Formula & System & Functional & Surface energy per unit area [J/m^2] \\
\hline
(0001) hexagonal germania surface & d$_{slab}$ = 9.5 Å & GGA-PBEsol & 0.6 \\